First-principles data

At the HSE06 hybrid DFT level, an Y-on-Zr substitution in baddeleyite (ZrO2) (charge 0, spin 1/2, about C1 symmetry, nucleus: Zr with 7 O at 2.06 to 2.19 Å, 2.19 Å from the atom with the most spin) (remark: a lower, rearranged state exists; the isotropic part is numerically unsure by about 3 MHz; the isotropic part lacks core polarization) shows a ⁹¹Zr principal hyperfine coupling constant of smallest magnitude of 9.01 MHz, a zirconium-91 principal hyperfine coupling (intermediate in magnitude) of 9.92 MHz and an A(⁹¹Zr) principal value (largest in magnitude) of 11.1 MHz.
At the HSE06 hybrid DFT level, a defect pair of a Ti-on-Al substitution and a Zr-on-Al substitution in wurtzite AlN (charge +1, spin 1/2, about Cs symmetry, nucleus: Zr with 5 N at 2.03 to 2.87 Å, part of the defect, 3.12 Å from the atom with the most spin) (remark: hardly checked against measurements for such a metal; the isotropic part is numerically unsure by about 3 MHz; the isotropic part lacks core polarization) shows a ⁹¹Zr principal hyperfine coupling constant of smallest magnitude of 5.37 MHz, a zirconium-91 principal hyperfine coupling (intermediate in magnitude) of 10.3 MHz and an A(⁹¹Zr) principal value (largest in magnitude) of 11.7 MHz.
At the HSE06 hybrid DFT level, a Co-on-Hf substitution in ordered Hf0.5Zr0.5O2 in Pc (polar orthorhombic phase, Hf and Zr in alternate (001) planes, charge -2, spin 3/2, about C1 symmetry, nucleus: Zr with 7 O at 1.98 to 2.29 Å, 3.6 Å from the atom with the most spin) (remark: hardly checked against measurements for such a metal; the isotropic part is numerically unsure by about 3 MHz; the isotropic part lacks core polarization) shows a ⁹¹Zr principal hyperfine coupling constant of smallest magnitude of -0.19 MHz, a zirconium-91 principal hyperfine coupling (intermediate in magnitude) of -0.59 MHz and an A(⁹¹Zr) principal value (largest in magnitude) of -0.87 MHz.